Calculated properties

r2SCAN+rVV10 run on lone Ru adatom on an Pd-doped Ru(0001) surface (1/4 of top-layer sites substituted) (remark: the added element's arrangement is assumed) finished: shortest distance to an Ru atom at the transition state of the lowest-barrier hop = 2.33 Å, Δz from the clean surface's topmost atom, at the saddle point of the hop with the lowest activation energy = 1.85 Å, Bader partial charge at the lowest-barrier hop's transition state = 0.16 e, magnitude of the Hirshfeld atomic spin population N↑ − N↓ of the adatom at the easiest hop's saddle point = 2.49 μB
DFT-HSE06 run on α-quartz silica (space group No. 154), vacancy–carbon complex (v_O–C_Si), charge -1, spin 1/2, about C1 symmetry, nucleus: O with 2 Si at 1.62 to 1.65 Å, 3.08 Å from the atom with the most spin finished: atomic p spin population ρp (PAW sphere) = 0.003 electrons